Computed values

surface reaction (CH3)2NNH2* → N(CH3)2* + NH2* on Ru(0001) precovered with 1.3 PhEt/nm², 1.59 nm² cell, PhEt: ethylbenzene; r2SCAN+rVV10//rev-vdW-DF2 (remark: the same calculation in rev-vdW-DF2 missed its lab check on clean surfaces' barriers; any barrier to entering the layer is left out); transition-state energy relative to the gas-phase reactant: -1.20 eV
reaction MoCp2Cl2* → MoCp2Cl* + Cl* on Mo(110) precovered with 5.7 CH3 per nm², periodic surface cell of 1.75 square nanometres; rev-vdW-DF2 (remark: this method missed its lab check on clean surfaces' barriers; any barrier to entering the layer is left out); transition-state energy relative to the gas-phase reactant: -0.56 eV
surface reaction SiH4* → SiH3* + H* on silicon-terminated NbSi2(10-12) precovered with 7.8 CH3/nm², periodic surface cell of 1.53 square nanometres; RPBE//rev-vdW-DF2 (remark: the surface itself rearranges; the layer rearranges into a higher form than its reference, and a lower one may exist; may include a further rebuilding of the surface; any barrier to entering the layer is left out); transition-state energy relative to the gas-phase reactant: 0.64 eV
reaction Rh(C2H4)2(acac)* → Rh(CH3C(O)CHC(CH2)O)(C2H4)2* + H* on Rh(211) precovered with 7.3 CO per nm², 1.78 nm² cell, acac: acetylacetonate; RPBE//rev-vdW-DF2; transition-state energy relative to the gas-phase reactant: 3.23 eV